Computed values

compound & system & theory & remark & result \\
\hline
I41/amd TiO₂ (anatase) as a freestanding (101) slab 6 cation layers thick & 2×1 cell, bare faces, 2 samarium in place of titanium and 1 oxygen vacancy per 39 Å² cell, dopants in the first cation layer from the surface & r²SCAN+rVV10 & not checked against measurements & solution energy (taking up bixbyite Sm2O3 and giving off rutile TiO2) 0.508 eV per Sm; doping-induced change in the vacuum level difference (dopant-side surface minus opposite surface) -1.53 eV \\
free-standing (001) slab of polar orthorhombic (Pca21) ZrO₂ with 6 cation layers & polar c axis, 1×2 supercell, 2 OH⁻ adsorbed on the positive surface and as many H⁺ on the negative, 2 Sm substituting for Zr and 1 O vacancy, all per 53 Å² cell, dopants in the central layers & r²SCAN+rVV10 & not checked against measurements; the doped film is only metastable; includes a rearrangement of a face & solution energy of Sm taking up bixbyite Sm₂O₃ and giving off monoclinic ZrO₂ -0.058 eV per Sm \\